Computed values

native oxide of Co metal (wurtzite CoO(0001) model, 5.7 bridging OH groups per nm²), reaction O-H* + Hf(NEtMe)4 → O-Hf(NEtMe)3* + HNEtMe (Hf(NEtMe)4 = tetrakis(ethylmethylamido)hafnium), in-plane cell area 1.40 nm², pressure of the gas 10 Pa by transition-state theory on r²SCAN+rVV10 (remark: this method missed its lab check on sticking probabilities) -> log10 of the reverse rate constant in s⁻¹ at 250 °C 4.2, decadic logarithm of the reaction probability per incident molecule at 250 °C 0.0
N_O in the TiN(001)/a-HfO₂/TiN(001) stack, distance to the outermost electrode plane 8.6 Å, interface 1, in am-HfO₂, coordination 3 Hf, sheet density 8.6×10¹³ cm⁻² by r2SCAN meta-GGA (remark: one site in one model; not checked against measurements) -> defect formation energy at the electrode Fermi level, referenced to N₂ and O₂ molecules 3.10 eV
the reaction BH* → B* + H* on Cu(111) by RPBE//rev-vdW-DF2 -> forward barrier E_a,fwd, referenced to the adsorbed reactant 1.47 eV
two-atom system of uncharged Ar and La in free space, lowest-lying state found, central collision (b = 0), energy in the centre-of-mass frame by scalar-relativistic MP2 (remark: not checked against measurements) -> turning-point distance for a collision energy of 3000 eV 0.4099 Å
W(110) (bare) against a-Si₃N₄ terminated by NH₂ at 4.3 per nm² and NH at 4.3 per nm², initial uptake of MoCl5 after the inhibitor bis(dimethylamino)dimethylsilane (100 Pa; a full layer wherever it stays), precursor partial pressure 10 Pa by transition-state theory on r²SCAN+rVV10 (no better than guessing on published processes) (remark: this method missed its lab check on sticking probabilities; first steps on ideal surfaces, not a film's selectivity; one patch of a glass that a learned potential made; the slab has a lower form; this approach missed its lab check on selectivity; uptake on Si3N4 may be too high; uptake on W(110) may be too high) -> log10 of the ratio of the uptake rate on W(110) to that on Si₃N₄ at 250 °C 0.0, log10 of the ratio of the uptake rate on W(110) to that on Si₃N₄ at 400 °C 0.1
germanium [#227], 30° Shockley partial dislocation, Burgers vector 1/6⟨112⟩, line along ⟨110⟩, glide plane (111), core structure: glide set, with its core atoms paired along the line, dipole array with cores 19 Å apart by HSE06 on r²SCAN geometries (remark: not checked against measurements) -> E_core + E_el + E_SF per unit length of dislocation 0.382 eV/Å
hydroxylated α-Al₂O₃(0001) slab bearing 15.3 bridging OH per square nanometer of surface, band of the O-H stretch of OH bonded to two Al (the higher in wavenumber of 2 such; 3 modes per cell) at the reacting site before the step O-H* + MoF6 → O-MoF5* + HF, slab model with a cell area of 1.4 nm² by GGA-PBEsol (remark: such values missed their lab check in r2SCAN+rVV10) -> harmonic band position averaged over modes with intensities as weights 3757 cm⁻¹
tetragonal hafnium oxide, iron interstitial (Feᵢ) by DD-RSH-CAM (remark: a lower state may be missing; less sure for a partly filled d or f shell; this method missed its lab check) -> transition level ε(+5/+3) measured from the VBM 2.41 eV, transition level ε(+5/+3) measured down from the CBM 4.91 eV, transition level ε(+3/+2) measured from the VBM 3.60 eV, transition level ε(+3/+2) measured down from the CBM 3.71 eV, transition level ε(+2/+1) measured from the VBM 4.91 eV, transition level ε(+2/+1) measured down from the CBM 2.40 eV
*CH₃CCHCCH → *CH₂CCHCCH + *H on the Al/Ir-terminated IrAl(110) facet by rev-vdW-DF2 (remark: not checked against measurements) -> ΔE_r (each adsorbed species calculated separately) 0.08 eV
amorphous InGaZnO4 of low density (4.75 g/cm³), O atom (bonded to 2 Ga and 2 Zn; 3.44 Å from the defect) at an O vacancy (charge +2; the missing O was bonded to 2 In and 2 Zn; nearest metals Zn at 1.9 Å, Zn at 2.3 Å, In at 2.3 Å, In at 3.0 Å and Zn at 3.3 Å) by r2SCAN meta-GGA (remark: such values missed their lab check; a learned potential made the glass; the structure isn't a minimum in HSE06; includes a lasting rearrangement of the glass) -> nuclear quadrupole coupling constant C_Q of ¹⁷O 3.16 MHz, η_Q 0.89
gas-phase ligand exchange Mo(N(CH3)2)4 + SiH2Cl2 → Mo(N(CH3)2)3Cl + SiH2ClN(CH3)2 by PW6B95-D3(BJ)//ωB97X-D3(BJ) (remark: not checked against measurements) -> H(products) − H(reactants) at 298 K -46.8 kJ/mol
two-atom system of uncharged Rb and Ba in free space, lowest state found, referenced to the free atoms by scalar-relativistic Hartree-Fock (remark: not checked against measurements) -> interaction energy at a separation of 2.4 Å 5.099 eV, interaction energy at a separation of 2.6 Å 3.305 eV, interaction energy at a separation of 2.8 Å 2.243 eV, interaction energy at a separation of 3 Å 1.582 eV, interaction energy at a separation of 3.25 Å 1.055 eV, interaction energy at a separation of 3.5 Å 0.715 eV
Si₂₂C₂₂O₃₃H₆₆ supercell representing low-k OSG (SiCOH) with one terminal methyl per Si, one Xe atom, solute at rest in its lowest-energy site in one amorphous cell, centred 2.66 Å from the nearest atom of the solute-free host, minimum solute–host separation r(Xe–H) = 2.84 Å by r²SCAN+rVV10 (remark: the glass is a bond-switching model) -> ω_harm of the guest (highest mode, fixed host) 70 cm⁻¹, harmonic wavenumber ν̃ of the 2nd highest guest mode in a rigid glass matrix 50 cm⁻¹, 3rd highest harmonic vibrational wavenumber of the guest in the rigid glass 50 cm⁻¹
monoclinic (P21/c) ZrO2 with La on 6.25% of the cation sites, Ge on 3.12% of the cation sites and compensating vacancies on 1.56% of the O sites, stress-free, one quasi-random Zr29La2GeO63 cell by r²SCAN+rVV10 -> mean BEC of La 4.30 e, mean BEC of Zr 5.27 e, mean BEC of Ge 4.02 e, mean BEC of O -2.63 e
dissociative electron attachment to gas-phase CrO₂(OH)₂ forming OH⁻ and CrO₂(OH) by ωB97M-V//ωB97X-D3(BJ) (remark: not checked against measurements; unsure, as CCSD(T) disagrees; the double hybrid and the other functionals disagree) -> thermochemical threshold at 0 K 1.48 eV
H atom elimination from TeHF upon gas-phase electron capture to leave the TeF⁻ anion by B2GP-PLYP-D3(BJ)//ωB97X-D3(BJ) (remark: not checked against measurements) -> thermochemical threshold at 0 K 0.45 eV
single Mo adatom on freestanding monolayer graphene with a divacancy edged by 4 alternating N and O dopants by HSE06+rVV10 on r²SCAN+rVV10 geometries (remark: not checked against measurements; leaving the opening costs more) -> barrier to cross the sheet from its landing position 0.10 eV
Heusler Ni₂CuSb, at the r2SCAN equilibrium geometry by GGA-PBEsol (remark: the lattice has imaginary phonons at 295 K in one or more functionals) -> ballistic conductance per unit area across the (001) plane 0.997 ×10¹⁵ S/m², ballistic conductance per unit area across the (110) plane 0.971 ×10¹⁵ S/m², ballistic conductance per unit area across the (111) plane 0.980 ×10¹⁵ S/m²
the third transition state in the aqueous cleavage of the Si-N bond of SiH(OH)2-NHSiH3 (a cluster model of silicon nitride) by F⁻, 3 further explicit waters, etchant at 1 mol/L, associative path; at this point: Si-N breaks and H transfer by B3LYP-D4/C-PCM -> Si–N distance to the leaving group 2.568 Å, imaginary frequency (absolute value) 84 cm⁻¹
Σ7 (321)[-111] symmetric tilt grain boundary in CsCl-type RuAl by GGA-PBEsol (remark: not checked against measurements) -> GB energy 1.514 J/m^2
TiBr₄ adsorbed on a bare NiSi(010) slab, Pnma convention with the shortest lattice constant along b, molecular adsorbate, areal density 0.89 nm⁻² by vdW-DF2 (remark: the thin slab distorts; the surface is metastable, as it has a lower form; at best metastable, as a reacted form is lower in r2SCAN+rVV10) -> shortest Ti_ads–Si_surf bond distance 2.61 Å
gas-phase dissociative ionization e⁻ + TiCl4(OMe2) → TiCl4⁺ + Me2O + 2 e⁻ by ωB97M-V//ωB97X-D3(BJ) (remark: not checked against measurements) -> thermochemical threshold at 0 K 11.73 eV
two-atom system of uncharged B and Cl in free space, lowest-energy spin-unrestricted solution found by scalar-relativistic r²SCAN -> ⟨S²⟩ value at R = 1.3 Å 0.00, ⟨S²⟩ value at R = 1.4 Å 0.00
Al [Fm-3m], Ti-H pair (Ti on Al's site and interstitial H), 108-site supercell, 1.79 Å apart, sharing 4 host neighbours, H beside 5 Al by PBEsol on rescaled r²SCAN geometries (remark: not checked against measurements; takes r2SCAN's k-mesh correction, which is too large for this functional) -> E_b (positive if bound) 0.322 eV